Formula & Case & Theory & Remark & Principal component of the ¹⁰³Rh A tensor smallest in absolute value [MHz] & ¹⁰³Rh principal hyperfine coupling of intermediate magnitude [MHz] & Principal component of the ¹⁰³Rh A tensor largest in absolute value [MHz] & A$_{iso}$,cp(¹⁰³Rh) [MHz] \\
\hline
4H-SiC & silicon-site rhodium (RhSi), 4H polytype, charge -2, spin 3/2, on the hexagonal site of Si, about C3v symmetry, nucleus: Rh with 4 C at 2.07 to 2.09 Å, part of the defect and with the most spin & HSE06 hybrid DFT & transition-metal guests' couplings missed their lab check; the orbital term is left out, and may be large & 20.6 & 20.6 & 22.1 & 8.07 \\